Simulation summary

Be on Al's site next to Zr on Al's site in wurtzite AlN (space group P63mc) (charge +1, C1 symmetry) was studied in PBEsol at r²SCAN's lattice, where its ⟨d(Be–N)⟩ over 3 N neighbors of the defect Be equals 1.709 angstrom.